First-principles data

## Ba8Sr3CaW4O24 (P-1)
HSE06 results
calculated electronic band gap: 4.36 eV

## LiCrZrS4 (Imma)
HSE06 results
calculated electronic band gap: 1.91 eV

## Ca5Au2N4 (P4/ncc)
r2SCAN results
calculated electronic band gap: 0.54 eV

## Hf2ON2 (P1)
r2SCAN results
calculated electronic band gap: 2.40 eV

## NaNpPo2 (R-3m)
HSE06 results
calculated electronic band gap: 0.94 eV

## Sr2NbN3 (C2/c)
GW (G0W0 from r2SCAN) results
calculated electronic band gap: 3.59 eV

## C12H12Cu3N8 (P-1)
HSE06 results
calculated electronic band gap: 3.05 eV

## Zn4P6N12S (I-43m)
r2SCAN results
calculated electronic band gap: 4.79 eV

## CeMo2SbO9 (C2/c)
HSE06 results
calculated electronic band gap: 2.75 eV

## GaCrF5 (C2/c)
r2SCAN+U results
calculated electronic band gap: 1.85 eV

## UOIBr (Pc)
HSE06 results
calculated electronic band gap: 1.83 eV

## K3Pu3TeS8 (R-3m)
HSE06 results
calculated electronic band gap: 2.06 eV

## SrMgCu4 (F-43m)
r2SCAN results
calculated electronic band gap: 0.00 eV

## C16H11CdIN2O (P-1)
HSE06 results
calculated electronic band gap: 2.40 eV

## CaIrAlSi2 (I-4m2)
HSE06 results
calculated electronic band gap: 0.00 eV

## barium cuprate (R-3m)
HSE06 results
calculated electronic band gap: 1.60 eV

## CePrGeBr2 (P3m1)
HSE06 results
remark: 4f levels left out
calculated electronic band gap: 0.56 eV

## Sr5LaZn6 (Cmmm)
r2SCAN results
calculated electronic band gap: 0.00 eV

## Pa2Co4GaP3 (P-4m2)
r2SCAN results
calculated electronic band gap: 0.00 eV

## C11H16BNO4 (P21)
HSE06 results
calculated electronic band gap: 5.16 eV

## TiMnPtGa (F-43m)
HSE06 results
calculated electronic band gap: 0.00 eV

## Pm2TbIn3Te6 (C2/m)
HSE06 results
remark: 4f levels left out
calculated electronic band gap: 0.12 eV

## C15H18O5 (P21)
HSE06 results
calculated electronic band gap: 3.67 eV

## Y5RhIn2 (Pbam)
r2SCAN results
calculated electronic band gap: 0.00 eV

## Ba2AcMoO6 (P21/c)
HSE06 results
calculated electronic band gap: 1.27 eV

## PrCm5N6 (C2/m)
HSE06 results
remark: 4f levels left out
calculated electronic band gap: 0.00 eV

## Fe2CrGe (F-43m)
HSE06 results
calculated electronic band gap: 0.00 eV

## Ti2Co4Ga3 (P-3m1)
r2SCAN results
calculated electronic band gap: 0.00 eV

## C22H28I2N4O2PtS2 (P-1)
HSE06 results
calculated electronic band gap: 3.25 eV

## LaY2Se4 (Cmcm)
HSE06 results
calculated electronic band gap: 0.00 eV

## InIr2Te3 (P-3m1)
HSE06 results
calculated electronic band gap: 0.00 eV

## BaSr3Cu8(BO3)8 (P222)
HSE06 results
calculated electronic band gap: 3.84 eV